DFT results

* amorphous HfSiO4, Gd dopant on a Hf site (GdHf), mean over sites: DFT-HSE06 (remark: this method failed its lab check; a learned potential made the glass) (0/−1) level relative to the valence band maximum 1.17 eV, (0/−1) level's depth below the conduction band minimum 4.77 eV
* amorphous In18.3Zn13Ge9.4O59.3: r²SCAN+rVV10 (remark: a learned potential made the glass) harmonic lattice specific heat C_V at 100 K 0.194 kJ/(kg K), harmonic lattice specific heat C_V at 150 K 0.277 kJ/(kg K), harmonic lattice specific heat C_V at 200 K 0.340 kJ/(kg K), harmonic lattice specific heat C_V at 250 K 0.386 kJ/(kg K), harmonic lattice specific heat C_V at 300 K 0.421 kJ/(kg K), harmonic lattice specific heat C_V at 400 K 0.464 kJ/(kg K)